Simulation summary

rhombohedral ordered Ba$_{0.5}$Sr$_{0.5}$SeO$_{4}$ (space group R$\bar{3}$), N atom occupying an O lattice site (4-fold site), N doping level: 12.5% by DFT-HSE06 → computed gap between filled and empty levels 2.620 eV, net spin moment of the cell 1 μB, largest spin moment on one atom 0.579 μB
triclinic As$_{6}$Ga$_{4}$In$_{3}$P (space group P1) by DFT (LDA) → computed gap between filled and empty levels 0.071 eV
V2Sn2S3Se5, neutral S vacancy (site 2 of 3) in a sheet, 36-atom cell by DFT-PBEsol (remark: doubtful: the cells may be in different spin or electronic states, so their differences needn't come from the stated change) → computed gap between filled and empty levels 0.000 eV
zinc-blende GaP (space group F-43m), Se substituting for Ga, 12.5% Se by HSE12 → computed gap between filled and empty levels 0.000 eV
Cu3N (space group Pm-3m), As substituting for Cu, 4.17% As by DFT-HSE06 → computed gap between filled and empty levels 0.000 eV
tetragonal AgGaHg$_{2}$Se$_{4}$ (space group I$\bar{4}$2m), neutral Hg vacancy, calculated in a cell of 32 atoms by WC → computed gap between filled and empty levels 0.000 eV
SiSn (space group Pmm2), neutral Si vacancy (site 6 of 6), 24-atom cell by optB86b-vdW → computed gap between filled and empty levels 0.000 eV
rhombohedral BaGa (space group R$\bar{3}$m) by DFT-r2SCAN → computed gap between filled and empty levels 0.000 eV